Simulation summary

We ran r²SCAN on V₂CrNiIr₂Al₂ (P-4m2) and found that its N_3d(E_F) of V in states/(eV·V atom) is 0.71, its N_3d(E_F) of Cr in states/(eV·Cr atom) is 0.58, its N_3d(E_F) of Ni in states/(eV·Ni atom) is 0.91, its N_5d(E_F) of Ir in states/(eV·Ir atom) is 0.34 and its N_3p(E_F) of Al in states/(eV·Al atom) is 0.12. We ran r²SCAN on Au2ZnAl (C2/m) and found that its CIE 1976 lightness is 89, its color coordinate a* is 0.00, its CIE b* is 0.00 and its C* value in CIELAB color space is 1. When La₂PtO₄ (Cmce) is calculated with r²SCAN, the electron m* (∥ b) is 1.4 m0 and the effective electron mass in the c direction is 1.4 m0. We ran r²SCAN on ReGaSi (P4/nmm) and found that its rhenium electric field gradient (V_zz) is -19.3 ×10²¹ V/m², its quadrupole asymmetry parameter for rhenium is 0.00, its magnitude of e²qQ/h at the Re site is 904 MHz, its position of the highest-frequency peak in the rhenium NQR spectrum is 271 MHz, its gallium electric field gradient (V_zz) is -3.62 ×10²¹ V/m² and its quadrupole asymmetry parameter for gallium is 0.00. We ran r²SCAN+rVV10 on Ra₂Ca₂Bi₂O (I4/mmm) and found that its effective mass of conduction electrons within the a–b plane is 0.16 m0 and its effective electron mass in the c direction is 1.1 m0. When V₄AlSn (Cmmm) is calculated with r²SCAN, the average interband dielectric loss factor ε″ over the 800–2500 nm band is 16. We ran r²SCAN+U+rVV10 on RbTl₂VI₆ (R3) and found that its V local moment is 2.02 μB. When Ba₂ScBi₂ (Ibam) is calculated with r²SCAN+rVV10, the computed band gap including spin-orbit coupling is 0.00 eV. We ran r²SCAN shifted to the HSE06 gap with spin–orbit coupling on Ca₂CdBiP (Cmc2₁) and found that its static refractive index n(0) is 3.38, its high-frequency dielectric constant is 11.4, its RI at 589 nm is 4.08, its long-wavelength Δn is 0.295, its 589 nm birefringence is 0.429 and its direct absorption onset at α = 1 μm⁻¹ is 0.94 eV. We ran r²SCAN+rVV10 on MnC₁₂N₄H₈Se₂Cl₂ (P-1) and found that its manganese electric field gradient (V_zz) is -1.95 ×10²¹ V/m², its quadrupole asymmetry parameter for manganese is 0.81, its magnitude of e²qQ/h at the Mn site is 15.5 MHz, its position of the highest-frequency peak in the manganese NQR spectrum is 4.24 MHz, its selenium electric field gradient (V_zz) is 45.3 ×10²¹ V/m² and its quadrupole asymmetry parameter for selenium is 0.59. When YCu₂Sn₂ (P4/nmm) is calculated with r²SCAN, the density ρ is 7.44 g/cm3. When MnPdAs (P2₁/m) is calculated with r²SCAN, the Mn 3d PDOS per atom integrated over occupied states is 5.6, the centroid of the occupied Mn 3d PDOS (E_F = 0) is -3.24 eV, the Pd 4d PDOS per atom integrated over occupied states is 9.3, the centroid of the occupied Pd 4d PDOS (E_F = 0) is -3.15 eV, the As 4s PDOS per atom integrated over occupied states is 1.7 and the centroid of the occupied As 4s PDOS (E_F = 0) is -11.44 eV. When C₃H₁₀Mn₂N₂Se₂ (Cmc2₁) is calculated with r²SCAN+rVV10, the nitrogen electric field gradient (V_zz) is -6.80 ×10²¹ V/m², the quadrupole asymmetry parameter for nitrogen is 0.38, the magnitude of e²qQ/h at the N site is 3.36 MHz, the position of the highest-frequency peak in the nitrogen NQR spectrum is 2.84 MHz, the manganese electric field gradient (V_zz) is -2.13 ×10²¹ V/m² and the quadrupole asymmetry parameter for manganese is 0.57. When BaMnO₂Cl (Cmcm) is calculated with r²SCAN+U, the barium electric field gradient (V_zz) is -4.30 ×10²¹ V/m², the quadrupole asymmetry parameter for barium is 0.94, the magnitude of e²qQ/h at the Ba site is 24.5 MHz, the position of the highest-frequency peak in the barium NQR spectrum is 14.0 MHz, the manganese electric field gradient (V_zz) is 10.9 ×10²¹ V/m² and the quadrupole asymmetry parameter for manganese is 0.15. When Hf₂TaNb₅ (I4/mmm) is calculated with r²SCAN, the DOS at E_F with SOC is 1.43 per eV per atom and the E_coh with spin-orbit coupling is 6.36 eV per atom. When Cr₂VO₅ (I4₁/amd) is calculated with r²SCAN+U, the m*_DOS (electrons) is 0.90 m0, the effective density of states in the conduction band at room temperature is 2.2e+19 cm^-3, the separation between the lowest conduction band and the next one of the same spin is 0.18 eV, the separation between the spin-up and spin-down conduction band minima is 0.53 eV, the m_h is 1.1 m0 and the effective hole mass for density of states calculations is 0.67 m0. We ran r²SCAN on YAl2B28 (P1) and found that its hole mass m_h at 7 degrees from [1−11] is 1.0 m0, its hole effective mass at 22° from the normal to the bc plane is 2.0 m0 and its hole mass m_h at 21 degrees from [011] is 4.2 m0. When BaSr₂Y₆O₁₂ (P-6) is calculated with r²SCAN, the barium electric field gradient (V_zz) is 26.1 ×10²¹ V/m², the quadrupole asymmetry parameter for barium is 0.00, the magnitude of e²qQ/h at the Ba site is 149 MHz and the position of the highest-frequency peak in the barium NQR spectrum is 74.4 MHz. We ran r²SCAN on Nb₂AuC (R-3m) and found that its imaginary dielectric function ε_2 (interband only) at 3 eV is 20 and its imaginary dielectric function ε_2 (interband only) at 5 eV is 11. We ran r²SCAN on RbK₃(SeO₃)₂ (P-3) and found that its rubidium electric field gradient (V_zz) is -4.08 ×10²¹ V/m², its quadrupole asymmetry parameter for rubidium is 0.00, its magnitude of e²qQ/h at the Rb site is 13.2 MHz, its position of the highest-frequency peak in the rubidium NQR spectrum is 6.58 MHz, its selenium electric field gradient (V_zz) is -32.8 ×10²¹ V/m² and its quadrupole asymmetry parameter for selenium is 0.00. We ran r²SCAN on Rh₅Pt (Amm2) and found that its Rh 4d PDOS per atom integrated over occupied states is 8.1, its centroid of the occupied Rh 4d PDOS (E_F = 0) is -3.10 eV, its Pt 5d PDOS per atom integrated over occupied states is 8.8 and its centroid of the occupied Pt 5d PDOS (E_F = 0) is -3.99 eV. We ran r²SCAN on Ca₂Au₆In₃ (Cmmm) and found that its CIE 1976 lightness is 89, its color coordinate a* is -1, its CIE b* is 4 and its C* value in CIELAB color space is 4. When BaRhNp₂S₄ (Cmcm) is calculated with r²SCAN, the ΔH_f is -1.91 eV per atom. We ran r²SCAN on Li₃Ce₃HfS₈ (R-3m) and found that its d_NN(Hf–S) is 2.57 angstrom, its d_NN(Li–S) is 2.73 angstrom and its d_NN(Ce–S) is 2.81 angstrom. When KNaGdNbO5 (P4/nmm) is calculated with r²SCAN shifted to the HSE06 gap, the static refractive index n(0) is 1.88, the high-frequency dielectric constant is 3.52, the RI at 589 nm is 1.91, the long-wavelength Δn is 0.014, the 589 nm birefringence is 0.017 and the Abbe number is 39. We ran r²SCAN on CaPdZnAl (R3m) and found that its mean atoms-in-molecules (AIM) basin volume for Ca is 15.5 Å³, its mean atoms-in-molecules (AIM) basin volume for Pd is 32.0 Å³, its mean atoms-in-molecules (AIM) basin volume for Zn is 23.0 Å³ and its mean atoms-in-molecules (AIM) basin volume for Al is 13.4 Å³. When NiSc2TiO6 (R3) is calculated with r²SCAN+U, the mean atoms-in-molecules (AIM) basin volume for Ni is 9.1 Å³, the mean atoms-in-molecules (AIM) basin volume for Sc is 8.5 Å³, the mean atoms-in-molecules (AIM) basin volume for Ti is 6.9 Å³ and the mean atoms-in-molecules (AIM) basin volume for O is 12.6 Å³. We ran r²SCAN on Sr₂Rh₄AgSb₃ (P-4m2) and found that its mean atoms-in-molecules (AIM) basin volume for Sr is 18.4 Å³, its mean atoms-in-molecules (AIM) basin volume for Rh is 22.0 Å³, its mean atoms-in-molecules (AIM) basin volume for Ag is 19.3 Å³ and its mean atoms-in-molecules (AIM) basin volume for Sb is 23.8 Å³. We ran r²SCAN on Hf₃ZrAu₂ (P4mm) and found that its Bader partial charge averaged over Au sites is -1.52 e. When NaYAt₄ (P2/m) is calculated with r²SCAN+rVV10, the electron m* (∥ b) is 0.30 m0, the electron effective mass in a direction tilted 13 degrees from the a axis is 26 m0 and the electron effective mass along a direction 13° from the reciprocal axis c* is 41 m0. When Ca₂Zn₃Sn₆ (Cmcm) is calculated with r²SCAN, the computed band gap including spin-orbit coupling is 0.00 eV. We ran r²SCAN shifted to the HSE06 gap on CsNa₃Hg₄F₁₂ (Im-3) and found that its static refractive index n(0) is 1.62, its high-frequency dielectric constant is 2.63, its RI at 589 nm is 1.65, its Abbe number is 32, its direct absorption onset at α = 1 μm⁻¹ is 4.81 eV and its computed E_onset − E_g is 1.88 eV.